cubic gallium arsenide, interstitial boron atom, μ$_i$ = μ$_i$(pure element) for every species / HSE06 hybrid DFT (remark: a lower state may be missing; not checked against measurements) / formation energy with Fermi level in mid gap 3.99 eV / most stable charge with Fermi level in mid gap 1 e / formation energy with Fermi level at valence band top (charge +1) 3.31 eV / formation energy with Fermi level at valence band top (charge -1) 5.48 eV
cristobalite-like germanium diselenide in I$\bar{4}$2d, substitutional aluminum on the germanium site, μ$_i$ = μ$_i$(pure element) for every species / rev-vdW-DF2 with HSE06 band edges (remark: not checked against measurements) / formation energy with Fermi level in mid gap -1.29 eV / most stable charge with Fermi level in mid gap -1 e
B-tantalum pentoxide in C2/c, substitutional copper on the tantalum site, μ$_i$ = μ$_i$(pure element) for every species / rev-vdW-DF2 with HSE06 band edges (remark: not checked against measurements) / formation energy with Fermi level in mid gap 9.97 eV / most stable charge with Fermi level in mid gap -3 e
β-molybdenum disilicide in P6$_2$22, substitutional phosphorus on the silicon site, μ$_i$ = μ$_i$(pure element) for every species / rev-vdW-DF2 with HSE06 band edges (remark: an unsure finite-size correction; not checked against measurements) / formation energy with Fermi level in mid gap 0.87 eV / most stable charge with Fermi level in mid gap 1 e
alpha-quartz germanium dioxide, interstitial tantalum atom, μ$_i$ = μ$_i$(pure element) for every species / rev-vdW-DF2 with HSE06 band edges (remark: a lower state may be missing; an unsure finite-size correction; the guest may have taken a host atom's site; not checked against measurements) / formation energy with Fermi level in mid gap -2.91 eV / most stable charge with Fermi level in mid gap 3 e
ScAl$_7$N$_8$ in Cm, substitutional cobalt on the scandium site, ordered alloy, elemental reference states for all atomic chemical potentials / HSE06 hybrid DFT (remark: a hybrid suits this metal reservoir poorly; not checked against measurements) / formation energy with Fermi level in mid gap 3.46 eV / most stable charge with Fermi level in mid gap -1 e / formation energy with Fermi level at valence band top (charge +2) 2.68 eV / formation energy with Fermi level at valence band top (charge +1) 2.99 eV / formation energy with Fermi level at valence band top (charge 0) 3.81 eV / formation energy with Fermi level at valence band top (charge -1) 6.15 eV
4H-silicon carbide in P6$_3$mc, substitutional tin on the carbon site, Wyckoff site 2b, CN = 4 (Si), d$_{avg}$ = 1.88 Å, elemental reservoirs / rev-vdW-DF2 with HSE06 band edges (remark: not converged with the cell's size; not checked against measurements) / formation energy with Fermi level in mid gap 8.10 eV / most stable charge with Fermi level in mid gap 0.00 e
cubic scandium oxide, interstitial aluminum atom, μ$_i$ = μ$_i$(pure element) for every species / r2SCAN with HSE06 band edges (remark: a lower state may be missing; an unsure finite-size correction; not checked against measurements) / formation energy with Fermi level in mid gap -0.02 eV / most stable charge with Fermi level in mid gap 3 e
tungsten trioxide in P2$_1$/c, interstitial titanium atom, μ$_i$ = μ$_i$(pure element) for every species / r2SCAN with HSE06 band edges (remark: a lower state may be missing; not checked against measurements) / formation energy with Fermi level in mid gap -8.92 eV / most stable charge with Fermi level in mid gap 4 e
GeSi$_3$ in P$\bar{4}$m2, substitutional molybdenum on the germanium site, ordered alloy, elemental reference states for all atomic chemical potentials / HSE06 hybrid DFT (remark: a hybrid suits this metal reservoir poorly; not checked against measurements) / formation energy with Fermi level in mid gap 2.91 eV / most stable charge with Fermi level in mid gap 0.00 e / formation energy with Fermi level at valence band top (charge 0) 2.91 eV / formation energy with Fermi level at valence band top (charge -1) 3.83 eV
2H-aluminum nitride, substitutional hydrogen on the nitrogen site, μ$_i$ = μ$_i$(pure element) for every species / rev-vdW-DF2 with HSE06 band edges (remark: not checked against measurements) / formation energy with Fermi level in mid gap 5.28 eV / most stable charge with Fermi level in mid gap 2 e
anatase (titanium dioxide), substitutional vanadium on the titanium site, μ$_i$ = μ$_i$(pure element) for every species / r2SCAN with HSE06 band edges (remark: not checked against measurements) / formation energy with Fermi level in mid gap 1.71 eV / most stable charge with Fermi level in mid gap 1 e
monoclinic ZrO2 in P21/c, Mg on Zr's site, with the pure elements as reservoirs / HSE06 hybrid DFT (remark: a hybrid suits this metal reservoir poorly; not checked against measurements) / formation energy with Fermi level in mid gap 4.90 eV / most stable charge with Fermi level in mid gap -2 e / formation energy with Fermi level at valence band top (charge 0) 7.41 eV / formation energy with Fermi level at valence band top (charge -2) 10.17 eV
monoclinic As2Se3 in P21/c, interstitial Cl, with the pure elements as reservoirs / rev-vdW-DF2 with HSE06 band edges (remark: a lower state may be missing; not converged with the cell's size; not checked against measurements) / formation energy with Fermi level in mid gap 0.11 eV / most stable charge with Fermi level in mid gap -1 e
2H-MoS2 in P63/mmc, B on Mo's site, with the pure elements as reservoirs / rev-vdW-DF2 with HSE06 band edges (remark: not checked against measurements) / formation energy with Fermi level in mid gap 4.80 eV / most stable charge with Fermi level in mid gap -1 e
wurtzite gallium nitride in P6$_3$mc, substitutional arsenic on the nitrogen site, μ$_i$ = μ$_i$(pure element) for every species / HSE06 hybrid DFT (remark: not checked against measurements) / formation energy with Fermi level in mid gap 3.53 eV / most stable charge with Fermi level in mid gap 0.00 e / formation energy with Fermi level at valence band top (charge +1) 2.90 eV / formation energy with Fermi level at valence band top (charge 0) 3.53 eV
InAl$_7$N$_8$ in Cm, substitutional bismuth on the indium site, ordered alloy, elemental reference states for all atomic chemical potentials / r2SCAN with HSE06 band edges (remark: not checked against measurements) / formation energy with Fermi level in mid gap 3.69 eV / most stable charge with Fermi level in mid gap 1 e
YAG (Y3Al5O12) in Ia-3d, interstitial Mo, with the pure elements as reservoirs / HSE06 hybrid DFT (remark: a lower state may be missing; a hybrid suits this metal reservoir poorly; not checked against measurements) / formation energy with Fermi level in mid gap 5.28 eV / most stable charge with Fermi level in mid gap 3 e / formation energy with Fermi level at valence band top (charge +5) -8.17 eV / formation energy with Fermi level at valence band top (charge +4) -6.80 eV / formation energy with Fermi level at valence band top (charge +3) -4.16 eV / formation energy with Fermi level at valence band top (charge +2) -0.23 eV
1T-hafnium disulfide, interstitial copper atom, μ$_i$ = μ$_i$(pure element) for every species / HSE06 hybrid DFT (remark: a lower state may be missing; not checked against measurements) / formation energy with Fermi level in mid gap -0.35 eV / most stable charge with Fermi level in mid gap 1 e / formation energy with Fermi level at valence band top (charge +1) -1.27 eV
bixbyite indium oxide in Ia$\bar{3}$, substitutional scandium on the indium site, Wyckoff 24d, CN = 6 (O), d$_{avg}$ = 2.19 Å, μ$_i$ = μ$_i$(elemental phase) / HSE06 hybrid DFT (remark: a hybrid suits this metal reservoir poorly; not checked against measurements) / formation energy with Fermi level in mid gap -5.08 eV / most stable charge with Fermi level in mid gap 0.00 e / formation energy with Fermi level at valence band top (charge 0) -5.08 eV
cubic BAs in F-43m, Cl on As's site, with the pure elements as reservoirs / HSE06 hybrid DFT (remark: not checked against measurements) / formation energy with Fermi level in mid gap 4.40 eV / most stable charge with Fermi level in mid gap 0.00 e / formation energy with Fermi level at valence band top (charge +2) 3.19 eV / formation energy with Fermi level at valence band top (charge +1) 3.62 eV / formation energy with Fermi level at valence band top (charge 0) 4.40 eV
ZrSiO4 in I41/amd, Sb on Zr's site, with the pure elements as reservoirs / rev-vdW-DF2 with HSE06 band edges (remark: not checked against measurements) / formation energy with Fermi level in mid gap 8.16 eV / most stable charge with Fermi level in mid gap -1 e
rutile MgF2 in P42/mnm, As on Mg's site, with the pure elements as reservoirs / r2SCAN with HSE06 band edges (remark: not checked against measurements) / formation energy with Fermi level in mid gap 7.38 eV / most stable charge with Fermi level in mid gap 1 e
cubic strontium titanate, substitutional boron on the oxygen site, μ$_i$ = μ$_i$(pure element) for every species / HSE06 hybrid DFT (remark: an unsure finite-size correction; not checked against measurements) / formation energy with Fermi level in mid gap -1.61 eV / most stable charge with Fermi level in mid gap 5 e / formation energy with Fermi level at valence band top (charge +5) -9.94 eV